NiSi2P3 (Imm2), relaxed using the r2SCAN functional, a the shortest axis and b the longest
functional: HSE06 + Boltzmann transport with a constant mean free path
remark: the same calculation in r2SCAN missed its lab check; so anisotropic that a polycrystal's value can lie far from the mean
295 K Hall concentration (unsigned, from the mean Hall coefficient): 0.161 ×10²² cm⁻³

polar orthorhombic ZrO2 (space group Pca2_1) with 3.12% of the cations replaced by Nb and 1.56% of the anions replaced by N, σ = 0, Zr31NbO63N SQS (one configuration), lowest path found for P reversal of 32 f.u., no constraint on the path
functional: r2SCAN+rVV10
remark: not checked against measurements; its saddle is one of uniform reversal
ΔEsw (switching barrier): 38.8 meV per formula unit

amorphous form of InGaZnO4, In atom (bonded to 5 O; 3.80 Å from the defect) at an O vacancy holding two H (charge +2; as one H on metal and a hydroxyl; the missing O was bonded to 1 In, 1 Ga and 1 Zn; nearest metals Ga at 1.8 Å, In at 2.4 Å, Zn at 2.5 Å, Zn at 3.0 Å and Ga at 3.6 Å)
functional: HSE06 on r2SCAN geometries
remark: such values missed their lab check, which had only other elements; a learned potential made the glass
nuclear quadrupole interaction constant C_Q(¹¹⁵In): 178 MHz

β-silicon nitride (P63/m), Ta in an interstitial position (Ta_i), charge +1, spin 1, about S6 symmetry, nucleus: N with 3 Si at 1.76 to 1.77 Å and 1 Ta at 2.41 Å, 2.41 Å from the atom with the most spin, mean of 6 alike
functional: HSE
¹⁴N A-tensor eigenvalue of smallest magnitude: -0.33 MHz
¹⁴N principal hyperfine coupling constant (middle by magnitude): -0.68 MHz
A(¹⁴N) principal value (largest in magnitude): -1.05 MHz
part of the ¹⁴N hyperfine constant a_iso due to core-electron spin polarization: 0.15 MHz